HSE06+D3(BJ) predicts that C16H11IO (P1) (under an applied pressure of 1 GPa) has a theoretical smallest direct gap of 2.805 eV and a hole mass (harmonic mean over directions) of 2.712 m_e. HSE06 predicts that GaB2NAs2 (P3m1) has an elastic constant C33 of 366.9 GPa, an elastic constant C44 of 97.87 GPa, a Poisson's ratio (Hill average) of 0.182, a longitudinal speed of sound in a polycrystal of 7.575 km/s, a transverse speed of sound in a polycrystal of 4.723 km/s and an elastic Debye temperature of 658.5 K. PET-MAD-S 1.6 (machine-learned potential) gives Zn7Ru (Fm-3m) a volume of 13.8 Å³/atom. PBEsol gives Zn5MnPt6 (Immm) (remark: not the ground state) a formation energy of -0.53 eV/atom. LDA gives Zn2Cu2Pd (R-3m) a volume of 12.4 Å³/atom. AM05 gives La2NBi (P4/nmm) a density of states within about 0.2 eV of the Fermi level of 0.141 states/eV per atom. PBEsol predicts that OsCs3S4 (I4/mmm) has a net magnetic moment of 0.09 μB/atom. MACE-MPA-0 (machine-learned potential) gives CoFeMn14 (P4/mmm) a shear modulus (Hill average) of 71.18 GPa, a Young's modulus (Hill average) of 183.2 GPa, an elastic constant C11 of 273.3 GPa, an elastic constant C12 of 30.72 GPa, an elastic constant C13 of 120.2 GPa and an elastic constant C33 of 200.0 GPa. SevenNet-l3i5 (machine-learned potential) gives Ca2LaYCu2Se6 (Pm) a lowest optical phonon at the zone centre (negative if imaginary) of 43.14 cm⁻¹. MS1 gives Ir2As5O12 (C2/m) a net magnetic moment of 0.05 μB/atom. r2SCAN+D3(BJ) predicts that C28H15N5 (P-1) (under an applied pressure of 1.5 GPa) has a density of states within about 0.4 eV of the Fermi level of 0.094 states/eV per atom. PBEsol predicts that Cu2PtPdO4 (P2/m) has a volume of 10.9 Å³/atom. SCAN+rVV10 predicts that Ag2InGaTe4 (I-42m) has a formation energy of -0.24 eV/atom. mBEEF gives Ti2HfN (Cmmm) a volume of 14.5 Å³/atom. MACE-MPA-0+D3(BJ) (machine-learned potential) gives AsSI (P-1) (remark: doubtful) a formation energy of -0.41 eV/atom. PBEsol gives CoTiSi (P-62m) a density of states within about 0.2 eV of the Fermi level of 0.720 states/eV per atom.